{"compound": "H-covered GaN(0001), strained by −3.0% in its plane", "system": "reaction H* + H* → H2(g) (recombinative desorption) at two neighbouring top atoms (Ga-H and Ga-H), H coverage of 3/4 monolayer, surface supercell of 0.99 nm²", "method": "transition-state theory on rev-vdW-DF2//r2SCAN+rVV10", "remark": "r2SCAN+rVV10 missed its lab check on barriers", "log10 of the rate constant of crossing the barrier in s⁻¹ (700 °C)": 1.7, "log10 of the rate constant of crossing the barrier in s⁻¹ (900 °C)": 3.9, "log10 of the rate constant of crossing the barrier in s⁻¹ (1100 °C)": 5.4}
{"compound": "bare Ru(0001) surface", "system": "O atom (bonded to C, and to 2 Ru of the surface) of intact adsorbed MeCHO, adsorbate coverage of 0.99 per nm²", "method": "r2SCAN ΔSCF on r2SCAN+rVV10 geometries", "remark": "at best metastable, as a reacted form is lower", "core-level O 1s binding energy (from the Fermi level, calibrated to one measured line) [eV]": 530.92}
{"compound": "MoNCl3* dissociation to MoNCl2* and Cl* on the Mo/N termination of β-Mo2N(001)", "method": "r2SCAN+rVV10//rev-vdW-DF2", "remark": "this method puts whole depositions too far uphill", "reaction energy (each species adsorbed separately) [eV]": 0.20}
{"compound": "rutile SnO2", "space_group": "P42/mnm", "system": "Co migration by the interstitial mechanism, path: the lowest for long-range travel along one line, charge +2", "method": "r²SCAN", "remark": "the supercell may bias an open shell's anisotropy; not checked against measurements", "migration barrier at a hydrostatic volume change of -1.5% [eV]": 0.247, "migration barrier at a hydrostatic volume change of +1.5% [eV]": 0.186, "migration barrier at -2% biaxial strain in the (001) plane [eV]": 0.251, "migration barrier at +2% biaxial strain in the (001) plane [eV]": 0.184, "migration barrier at -1% strain under uniaxial stress along [100] in the most favourable orientation [eV]": 0.270, "migration barrier at +1% strain under uniaxial stress along [100] in the most favourable orientation [eV]": 0.263}